First-principles data

- Hf4ZrSTe9 in Cm, sheet, 1 layer: r2SCAN+D3(BJ) calculated band gap 0.00 eV
- V3RuCN in C2, monoclinic: MVS calculated band gap 0.00 eV